With r2SCAN, we obtain for tetragonal (P42/nmc) Hf0.5Zr0.5O2 with Ge on 6.25% of the cation sites and uncompensated vacancies on 1.56% of the O sites (stress-free, one quasi-random Hf15Zr15Ge2O63 cell) (remark: the same calculation in r2SCAN+rVV10 missed its lab check; the tetragonal cell is distorted, and is tetragonal only on average) a relative energy with respect to the ferroelectric Pca2_1 phase of 4.3 meV per formula unit.
Calculations on monoclinic (P21/c) HfO2 with Al on 6.25% of the cation sites, Y on 6.25% of the cation sites and compensating vacancies on 3.12% of the O sites (stress-free, one quasi-random Hf28Al2Y2O62 cell) with r²SCAN+rVV10 (remark: not checked against measurements; the polar phase is strongly distorted) yield a relative energy with respect to the ferroelectric Pca2_1 phase of -32.7 meV per formula unit.
With r²SCAN+rVV10, we obtain for t-Hf0.5Zr0.5O2 (space group P42/nmc) co-doped with 12.5% Al and 6.25% Ti on cation sites plus 3.12% compensating V_O per O site (fully relaxed, single Hf13Zr13Al4Ti2O62 SQS) (remark: this method missed its lab check; a more distorted form of the stress-free polar phase is lower) a relative energy with respect to the ferroelectric Pca2_1 phase of -42.8 meV per formula unit.
With PBEsol, we obtain for antipolar orthorhombic (Pbca) ZrO2 with Bi on 18.8% of the cation sites and compensating vacancies on 4.69% of the O sites (stress-free, one quasi-random Zr26Bi6O61 cell) (remark: not checked against measurements; a more distorted form of the stress-free polar phase is lower) a relative energy with respect to the ferroelectric Pca2_1 phase of 0.6 meV per formula unit.